Calculated properties

* W(NtBu)2(NMe2)2 adsorbed on bare Si0.5Ge0.5(100), with buckled dimers (p(2×2)), coverage 0.41 per nm², intact: HSE06-D3//r²SCAN+rVV10 (remark: the same calculation in r2SCAN+rVV10 missed its lab check; partly dissociated, with a bond stretched by over 18%; one random arrangement of the alloy) adsorption energy E_ads (negative = exothermic) -3.43 eV